Computed values

atomic O adsorbed on Mo(110) precovered with 8.9 C per nm², 1.12 nm² cell by rev-vdW-DF2 (remark: this method missed its lab check on clean surfaces; the surface itself rearranges; the layer has a lower arrangement that the search missed; may include a further rebuilding of the surface) → formation energy ΔE<sub>f</sub> with respect to gaseous H<sub>2</sub>O and H<sub>2</sub> -2.13 eV, change in E<sub>ads</sub> with respect to the pristine surface (positive = less strongly bound) -0.31 eV
amorphous mixed oxide of indium, gallium and zinc in the atomic proportions 5:1:6, Zn atom (bonded to 4 O; 2.36 Å from the defect) at interstitial H (charge -1; as a hydroxyl; nearest metals Zn at 2.4 Å, Zn at 2.5 Å, In at 2.6 Å, In at 2.6 Å and In at 3.1 Å) by HSE06 on r2SCAN geometries (remark: such values missed their lab check; a learned potential made the glass; it may ionize in a larger cell; metals trap two of the electrons, and in HSE06 such forms are almost never as stable as charge +1; includes a lasting rearrangement of the glass) → C_Q (e²qQ/h) of ⁶⁷Zn -28.8 MHz
Hf<sub>0.5</sub>Zr<sub>0.5</sub>O<sub>2</sub>:Al (6.25 cat%) in the monoclinic P21/c phase with compensating V_O on 1.56% of sites, clamped to the polar phase's (001) plane at +1% biaxial strain, in its own lowest orientation, one quasi-random Hf15Zr15Al2O63 cell by r2SCAN+rVV10 → effective coordination number of aluminum 5.2, average bond length l<sub>av</sub> of Al 1.914 Å, effective coordination number of hafnium 6.6, average bond length l<sub>av</sub> of Hf 2.116 Å, effective coordination number of zirconium 6.5, average bond length l<sub>av</sub> of Zr 2.122 Å
rutile-structured TiO<sub>2</sub>, (001) film clamped to the lattice of RhO2, space group P42/mnm by DFT-PBEsol (remark: not checked against measurements) → wavenumber of the lowest-lying optic mode at the Brillouin-zone centre (24-atom cell, no LO–TO splitting) 48 cm⁻¹, highest optic-mode wavenumber at the Brillouin-zone centre (cell of 24 atoms, LO–TO splitting omitted) 845 cm⁻¹
aqueous equilibrium [MoO3(OH)]⁻ + C2H4O3 ⇌ [MoO2(C2H2O3)(OH)(H2O)]⁻, ligand, in any protonation state: glycolate by ωB97M-V/C-PCM//B3LYP-D4 with no outer waters (remark: not checked against measurements, and ωB97M-V/SMD's mean absolute error on binding constants is 8.1 log units) → log K at 25 °C 3.7
NiSi(111) slab with Ni/Si termination and a CHC adsorbate layer, 1.16 nm² cell by optB88-vdW//rev-vdW-DF2 (remark: not checked against measurements; the surface itself rearranges) → E<sub>f</sub> per adsorbate at 10.4 nm⁻² (average, referenced to CH<sub>4</sub>(g) and H<sub>2</sub>(g)) 3.71 eV
amorphous ternary oxide containing gallium and zinc in a mole ratio of 1 to 2, O atom (bonded to 1 Ga and 2 Zn; 3.66 Å from the defect) at interstitial H (charge -1; as a hydroxyl; nearest metals Zn at 2.3 Å, Zn at 2.4 Å, Ga at 2.6 Å, Ga at 2.6 Å and Ga at 2.9 Å) by DFT (r2SCAN) (remark: such values missed their lab check; a learned potential made the glass; metals trap two of the electrons, and in HSE06 such forms are almost never as stable as charge +1) → C_Q (e²qQ/h) of ¹⁷O 4.81 MHz, EFG asymmetry parameter η 0.17
Y + Hg system (two neutral atoms in free space), lowest electronic state found, head-on collision, by centre-of-mass energy by scalar-relativistic LDA (remark: not checked against measurements) → apsis of the collision at 1000 eV 0.727 Å, apsis of the collision at 3000 eV 0.529 Å
a free-standing (111) film of 5 cation layers cut from non-polar orthorhombic (Pbcn) HfO2, indexed on a 4.9 × 5.7 × 5.2 Å cell, at -1.5% biaxial strain, bare by PBEsol on r2SCAN+rVV10 geometries (remark: not checked against measurements) → bulk energy difference ΔE (equally strained parent crystal minus unstrained monoclinic P21/c) 150.3 meV per cation
clean Ir(111) surface, S atom (bonded to C) of intact adsorbed COS, coverage 0.98 per nm² by r2SCAN ΔSCF on r2SCAN+rVV10 geometries (remark: its lab check passed, but had no case like this; at best metastable, as a reacted form is lower) → S 2p3/2 BE (vs. E<sub>F</sub>, one-point calibration to experiment) 161.89 eV
gaseous BHFCl, name: chlorofluoroborane by B2GP-PLYP-D3(BJ)//ωB97X-D3(BJ) → ionization energy without geometry relaxation 12.38 eV, first adiabatic ionization energy 11.95 eV
bare RuAl(110), surface Ru atom (bonded to H, 6 Al and 4 Ru, and to Si of the adsorbate; 0.1 Å above the adsorbate-free surface's top heavy atom) beside reacted SiH2I2 (split into SiH (on Ru), H (on Ru), I (on Ru) and I (on Al and Ru)), coverage 1.00 per nm² by r2SCAN on r2SCAN+rVV10 geometries (remark: other products may be lower) → ground-state q<sub>Bader</sub>(Ru) -1.95 e, net Bader charge of the core-ionized ruthenium atom, core-hole charge included -1.78 e
vitreous Si<sub>2</sub>N<sub>2</sub>O, reaction Si-O + H2 → Si-H + H-O of one molecule with one Si-O bond, at one 1.68 Å bond picked for a low product, with the attacked Si bonded to 3 O and 1 N, and the leaving O to 2 Si at an angle of 89° to the bond by r2SCAN+rVV10 (remark: a learned potential made the glass) → zero-point shift in the energy of the molecular precursor state at the bond (free gas and empty glass as reference) 0.15 eV, ZPE of the transition state minus that of the free gas and the empty glass 0.12 eV
amorphous In-Zn oxide (In:Zn = 5:1), In atom (bonded to 6 O at 2.13 to 2.32 Å) (the higher in coupling of 2 such), defect-free, quenched sample 1 by r2SCAN with semicore states (remark: such values missed their lab check, which had only other elements; a learned potential made the glass) → C_Q (e²qQ/h) of ¹¹⁵In -159 MHz
fluorite calcium difluoride, Li interstitial defect (Li<sub>i</sub>), in the lowest form on its migration path by hybrid DFT (HSE06) (remark: not checked against measurements) → triply degenerate eigenvalue of the elastic dipole tensor (q = +1, E<sub>F</sub> = E<sub>v</sub>, > 0 for dilatation of the crystal) 3.6 eV
AuCu3-type YIn<sub>3</sub> (space group Pm-3m, cubic), r2SCAN structure by DFT-PBEsol → Sharvin conductance per unit area through the (001) plane 0.667 ×10¹⁵ S/m², Sharvin conductance per unit area through the (110) plane 0.666 ×10¹⁵ S/m², Sharvin conductance per unit area through the (111) plane 0.656 ×10¹⁵ S/m²
reaction Mo((CH3)3CN)(N(CH3)2)* → Mo(N(CH3)2)* + (CH3)3CN* on Si-terminated hexagonal MoSi2(10-11) by harmonic transition-state theory on r2SCAN+rVV10//rev-vdW-DF2 (remark: the same calculation in rev-vdW-DF2 missed its lab check on barriers; the saddle has no imaginary mode on a rigid slab) → log10 of the rate constant of the forward reaction in s⁻¹ at 200 °C 10.3, log10 of the rate constant of the forward reaction in s⁻¹ at 300 °C 11.0, log10 of the rate constant of the forward reaction in s⁻¹ at 400 °C 11.5, log10 k<sub>b</sub> (s⁻¹ per site, unit coverages) at 300 °C 7.1
AlN(10-10) with NH<sub>2</sub> and H coadsorbed one per site on all first-layer Al and N atoms respectively, band of the scissor of NH2 bonded to Al (2 modes per cell) at the reacting site before the step N-H* + SiMe3(NMe2) → N-SiMe3* + HNMe2, 0.9 nm² cell by DFT-PBEsol (remark: not checked against measurements) → out-of-plane IR intensity per cell 31 km/mol
gas-phase dissociation C6F12O → i-C3F7 + CF3CF2CO, parent molecule: perfluoro(2-methyl-3-pentanone) by ωB97M-V//ωB97X-D3(BJ) (remark: not checked against measurements) → D_0 3.26 eV
gaseous ScCp2, name: bis(cyclopentadienyl)scandium by r2SCAN-D4//ωB97X-D3(BJ) (remark: not checked against measurements) → ionization energy without geometry relaxation 5.31 eV, first adiabatic ionization energy 5.17 eV
HfSi (hafnium monosilicide) (space group Pnma, orthorhombic), (201)-oriented surface, outer planes as cut: HfSi/Si/Si/HfSi at depths of 0.0/0.6/0.9/1.6 Å, axes: 6.9 × 3.8 × 5.2 Å by rev-vdW-DF2 (remark: not checked against measurements) → WF 4.2 eV
Cu + Hg system (two neutral atoms in free space), lowest electronic state found, head-on collision, by centre-of-mass energy by scalar-relativistic LDA (remark: not checked against measurements) → apsis of the collision at 1 eV 1.947 Å, apsis of the collision at 3 eV 1.824 Å, apsis of the collision at 10 eV 1.622 Å, apsis of the collision at 30 eV 1.399 Å, apsis of the collision at 100 eV 1.136 Å, apsis of the collision at 300 eV 0.895 Å
A-type lanthanum(III) oxide, vacancy-assisted diffusion of substitutional In on La sites, path: the lowest for long-range travel within one plane, charge -3 by DFT (r2SCAN) (remark: a rival form or path lies close; not checked against measurements) → E<sub>m</sub>(ΔV/V<sub>0</sub> = -1.5%, hydrostatic strain) 1.491 eV, E<sub>m</sub>(ΔV/V<sub>0</sub> = +1.5%, hydrostatic strain) 1.458 eV, migration energy at -2% biaxial strain in the (001) plane 1.173 eV, migration energy at +2% biaxial strain in the (001) plane 1.605 eV, migration energy at -1% strain under uniaxial stress along [100], most favorable orientation 1.385 eV, migration energy at +1% strain under uniaxial stress along [100], most favorable orientation 1.454 eV
wet-etch reaction in which aqueous OH⁻ breaks the Si-Si bond of silicon modeled as a SiH<sub>2</sub>(OH)-SiH<sub>2</sub>OH cluster, 3 further explicit waters, etchant at 1 mol/L, associative path by DLPNO-CCSD(T)/CBS//B3LYP-D4 plus ωB97M-V/SMD solvation (remark: this method missed its lab check; the change with temperature is unreliable) → log10 of the reaction rate per bond in 1/s from the Eyring equation at 80 °C with 1 M etchant 4.9
N on O's site in amorphous In-Zn oxide (In:Zn = 1:3), at an O site originally bonded to In at 2.08 Å, In at 2.11 Å, Zn at 2.15 Å, In at 2.35 Å, Fermi level at the conduction band minimum, against ½N2 and ½O2 by DD-PBE0 (remark: a learned potential made the glass; not checked against measurements, and a related check on crystals missed; one site in one model) → E<sub>form</sub>, charge state +1 4.22 eV, E<sub>form</sub>, charge state -1 3.75 eV
amorphous ternary oxide containing indium and gallium in a mole ratio of 1 to 1, O atom (bonded to 2 In and 1 Ga; 4.00 Å from the defect) at an O vacancy holding one H (charge +1; as H on metal; the missing O was bonded to 3 In and 1 Ga; nearest metals Ga at 1.9 Å, In at 2.2 Å, In at 2.5 Å, In at 2.8 Å and In at 3.2 Å) by HSE06 on r2SCAN geometries (remark: such values missed their lab check; a learned potential made the glass) → C_Q (e²qQ/h) of ¹⁷O 5.71 MHz
gaseous SeS2, name: selenium disulfide by ωB97M-V without VV10//ωB97X-D3(BJ) (remark: not checked against measurements; spin-contaminated) → mean electronic polarisability at zero frequency 11.5 Å³
B1 magnesium monoxide, In interstitial defect (In<sub>i</sub>), in the lowest form on its migration path by DFT (r2SCAN) (remark: a rival form or path lies close; not checked against measurements) → lowest principal value of the force dipole tensor at defect charge q = +1, Fermi level at the top of the valence band (positive when it dilates the crystal) 37.0 eV, intermediate principal value of the elastic dipole tensor (positive = expansive) for charge state +1, Fermi level at the VBM 37.0 eV, maximum eigenvalue of the elastic dipole tensor P<sub>ij</sub> for q = +1 and E<sub>F</sub> = E<sub>VBM</sub> (positive = expansive) 45.7 eV
4H-SiC(0001), with one OH on each top Si atom, etch step (*C)3Si(OH) + HCl(g) → (*C)2SiCl(OH) + *CH (HCl breaking the Si-C back bond), 0.98 nm² cell by HSE06-D3(BJ)//r2SCAN+rVV10 (remark: not checked against measurements; on the hexagonally stacked one of this polytype's two terraces) → binding energy of the reactant to the surface (negative if bound) -0.33 eV, energy change on forming the product from the separated reactants 2.75 eV
the gas-phase dissociation LaCl2(OiPr)⁺ → LaCl2 + OiPr⁺ (rearranged) by ωB97M-V//ωB97X-D3(BJ) (remark: not checked against measurements) → E<sub>diss</sub> at 0 K 1.58 eV
otherwise H-covered Si(001) with a (2×1) reconstruction, reaction SiH3Cl(g) → SiH3* + Cl* (dissociative adsorption; SiH3 goes to the Ge atom and Cl to the Si atom) at the two atoms of one dimer (bare Si and bare Ge), 2.36 nm² cell by r2SCAN+rVV10 (remark: this method missed its lab check on barriers) → activation energy from the adsorbed state 0.19 eV, E<sub>TS</sub> − E(separated reactants) -0.23 eV, barrier for the reverse reaction 1.96 eV, overall energy barrier (largest rise from any state to a later one) 0.19 eV
(311) TB in β-Ga<sub>2</sub>O<sub>3</sub> by DFT (r2SCAN) (remark: not checked against measurements; a lower structure may exist) → work of separation relative to the crystal's relaxed free surfaces 1.78 J/m²